The reaction Si(nBu)(OH)3 → Si(nBu)(OH)2* + OH* (Si(nBu)(OH)3 = butyltrihydroxysilane) on amorphous HfO2 with 6.7 OH per nm² (1.19 nm² cell) was studied in r2SCAN+rVV10 (remark: not checked against measurements; one patch of a glass that a learned potential made; other bonds change too), where its adsorbed-product state energy with respect to the isolated reactants equals -1.22 eV. the surface reaction Ir(CH2CHCH2)* → Ir(CH2CHCH)* + H* on the Si-terminated IrSi(011) surface (axes b < a < c) was studied in rev-vdW-DF2 (remark: this method puts whole depositions too far uphill), where its ΔE_r (each adsorbed species calculated separately) equals 0.52 eV. Within optB88-vdW//rev-vdW-DF2, the decomposition Al(CH3)BrCl* → Al(CH3)Cl* + Br* over Al-terminated γ-TiAl(110) (remark: this method puts whole depositions too far uphill) is found to have a ΔE_r (each adsorbed species calculated separately) of 0.13 eV. The reaction C-H* + RuO4 → C-(RuO4·H)* on a-SiO2 with a Si-CH3 coverage of 4.1 nm⁻² (A = 1.45 nm² per cell) was studied in optB88-vdW//r2SCAN+rVV10 (remark: not checked against measurements; may include the release of crowding strain; one patch of a glass that a learned potential made; the slab may have a lower form), where its adsorbed-product state energy with respect to the isolated reactants (with annealing of the surface) equals -0.96 eV. The reaction H* + H* → H2(g) (recombinative desorption) at neighbouring atoms of two dimers in one row (Si-H and Si-H) on otherwise clean Si(001)-2×1 with in-plane strain ε∥ = +1.5% (A = 2.44 nm² per surface cell) was studied in r2SCAN+rVV10 (remark: not checked against measurements; a bare dimer is flat rather than buckled in some state; on this stretched face a flat dimer may be lower), where its overall reaction energy, products separated equals 2.05 eV, its reaction energy, final state = products on the surface before desorption equals 2.09 eV and its energy required to desorb the gaseous product equals -0.04 eV. Within r2SCAN+rVV10//rev-vdW-DF2, the dissociation of adsorbed CCH2CHC into adsorbed CCHCHC and H on Ru(0001) (remark: not checked against measurements) is found to have a ΔE_r (each adsorbed species calculated separately) of -0.47 eV. the reaction Zn(C2H5)(dmap)* → Zn(dmap)* + C2H5* on Ni(111) (dmap: 1-dimethylamino-2-propoxide) was studied in optB88-vdW//rev-vdW-DF2 (remark: this method puts whole depositions too far uphill), where its ΔE_r (each adsorbed species calculated separately) equals -0.11 eV. Within rev-vdW-DF2, SiH2CH3* → CH3* + SiH2* on Si-terminated tetragonal MoSi2(112) (remark: not checked against measurements) is found to have a ΔE_r (each adsorbed species calculated separately) of -0.37 eV. Br atom transfer from adsorbed SiBr2N(CH3)2 to the Si-terminated NbSi2(10-12) surface, leaving SiBrN(CH3)2* was studied in r2SCAN+rVV10//rev-vdW-DF2 (remark: not checked against measurements), where its ΔE_r (each adsorbed species calculated separately) equals -0.55 eV. Within rev-vdW-DF2//r2SCAN+rVV10, the reaction MeSH → CH3S* + H* (by C-H scission, with the H going to the surface's N; MeSH = methanethiol) on clean (100)-oriented TiN surface (A = 1.16 nm² per cell) (remark: not checked against measurements) is found to have an adsorbed-product state energy with respect to the isolated reactants of 0.35 eV. The reaction Hf-N + H2O → Hf-OH + H-N of one molecule with one Hf-N bond in amorphous phase of Hf2Si2O5N2 (lowest value found among bonds of this type) was studied in r2SCAN+rVV10 (remark: this method missed its lab check on reaction energies; a learned potential made the glass; the search is unsure in glasses with a metal; the attacked bond doesn't fully break), where its product-state energy with the free molecule plus empty glass as the zero of energy (negative = more stable) equals -1.78 eV. Within optB88-vdW//rev-vdW-DF2, the reaction Ti(CH3)2Cp2* → Ti(CH3)Cp2* + CH3* on Si-terminated C49-TiSi2(021) (axes a < c < b) (remark: this method puts whole depositions too far uphill) is found to have a ΔE_r (each adsorbed species calculated separately) of -0.54 eV. the surface reaction cyclo[CH(SiH3)CHCHCHCH](ads) → cyclo[CH(SiH2)CHCHCHCH](ads) + H(ads) on PtSi(011) (Si termination, b < a < c setting) was studied in RPBE//rev-vdW-DF2 (remark: not checked against measurements), where its ΔE_r (each adsorbed species calculated separately) equals -0.64 eV. the dissociation of adsorbed NH2 into adsorbed NH and H on Ir(111) was studied in rev-vdW-DF2 (remark: not checked against measurements), where its ΔE_r (each adsorbed species calculated separately) equals -0.21 eV. Within rev-vdW-DF2, the Ta(CH3)* → Ta* + CH3* step on aluminum-terminated Al3Ta(110) (remark: this method puts whole depositions too far uphill) is found to have a ΔE_r (each adsorbed species calculated separately) of 0.47 eV. The reaction N-H* + Ru(dmpd)2 → N-Ru(dmpd)* + Hdmpd (Ru(dmpd)2 = bis(2,4-dimethylpentadienyl)ruthenium) on AlN(0001) with 3/4 ML NH2 and 1/4 ML NH3 on the top-layer Al atoms (A = 1.00 nm² per cell) was studied in HSE06-D3(BJ)//r2SCAN+rVV10 (remark: not checked against measurements; the polar slab has an unscreened field), where its adsorbed-product state energy with respect to the isolated reactants equals 1.78 eV, its reaction energy to the fully separated products, referenced to the separated reactants equals 3.04 eV, its ΔE_r for non-interacting reactants going to non-interacting products, with the surface annealed equals -0.19 eV and its energy of desorption of the volatile product equals 1.26 eV. The reaction Mo(NMe2)3* + H2 → MoH(NMe2)2* + HNMe2 on amorphous Al2O3 (7.2 OH per nm²) with Mo(NMe2)4 chemisorbed at a surface O-H site as O-Mo(NMe2)3* after loss of one dimethylamine molecule (A = 1.11 nm² per cell) was studied in ωB97M-V//r2SCAN+rVV10 (remark: not checked against measurements; a structure isn't fully relaxed; one patch of a glass that a learned potential made; the path was followed in a higher electronic state; the precursor's own reaction is doubtful; the slab has a lower form), where its adsorbed-product state energy with respect to the isolated reactants equals -0.70 eV. the formation of SiI2* and dmap* from SiI2OCH(CH2N(CH3)2)(CH3)* on the Ni-terminated (100) facet of δ-Ni2Si (indexed with b < a < c) (dmap: 1-dimethylamino-2-propoxide) was studied in optB88-vdW//rev-vdW-DF2 (remark: not checked against measurements; a bond is so stretched that an adsorbate may be little more than its pieces), where its ΔE_r (each adsorbed species calculated separately) equals 0.24 eV. Within HSE06-D3(BJ)//r2SCAN+rVV10 with a ωB97M-V cluster correction, the etch step (*Ge)2(*GeF)SiF + F(g) → (*Ge)2SiF2 + *GeF• (F• breaking the Si-Ge dimer bond, from the Si side) on Si0.5Ge0.5(100)-(2×1), with one F on each dimer atom (at a site where one Si atom starts bonded to F at 1.59, Ge at 2.38, Ge at 2.39, Ge at 2.46 Å, 1.22 nm² cell) (remark: not checked against measurements; one random arrangement of the alloy) is found to have a product energy with respect to the separated reactants of -4.42 eV. Within r2SCAN+rVV10//rev-vdW-DF2, the reaction CHCHCCHCHC* → CCHCHCCHC* + H* on Co(0001) (remark: not checked against measurements; its magnetic state may differ from rev-vdW-DF2's) is found to have a ΔE_r (each adsorbed species calculated separately) of 0.18 eV. Within r2SCAN+rVV10, the reaction O-H* + HfCl4 → O-HfCl3* + HCl at a full inhibitor layer of (dimethylamino)trimethylsilane (bound by SiMe3(NMe2) + H* → SiC3H9* + C2H7N; 2.7 per nm²) on amorphous MoO3 with an OH density of 4.1 nm⁻², as a model of native Mo oxide (A = 1.46 nm² per cell) (remark: not checked against measurements; a surface atom is drawn up, over an unknown barrier; one patch of a glass that a learned potential made) is found to have a reaction energy to the fully separated products, referenced to the separated reactants of 0.29 eV. The reaction [C4H9S]* + MoO2Cl2 → Cl* + [C4H9S]MoO2Cl at a full inhibitor layer of butanethiol (bound by BuSH + OH* → C4H9S* + H2O; 4.1 per nm²) on amorphous WO3 with 4.1 × 10¹⁴ OH/cm² (model of W native oxide) (A = 1.46 nm² per cell) was studied in optB88-vdW//r2SCAN+rVV10 (remark: not checked against measurements; one patch of a glass that a learned potential made; the separated products may be too high), where its reaction energy to the fully separated products, referenced to the separated reactants equals 0.55 eV. Within PBE0-D3(BJ) on r2SCAN+rVV10 geometries, the reaction P-O + H2 → P-H + H-O of one molecule with one P-O bond in BPSG with an atomic ratio B:P:Si = 3:2:14 (modeled as Si28B6P4O75) (single site chosen for a low-energy product: bond length 1.57 Å, P under attack bound to 4 O, departing O bound to 1 P and 1 Si with a bond angle of 163°) (remark: the same calculation in r2SCAN+rVV10 missed its lab check on reaction energies; the glass is a bond-switching model) is found to have a product-state energy with the free molecule plus empty glass as the zero of energy (negative = more stable) of -0.28 eV. *MoO(OH)I2 + *H → *MoOI2 + *H2O on Mo(111) was studied in r2SCAN+rVV10//rev-vdW-DF2 (remark: this method puts whole depositions too far uphill; a bond is so stretched that an adsorbate may be little more than its pieces), where its ΔE_r (each adsorbed species calculated separately) equals 1.31 eV.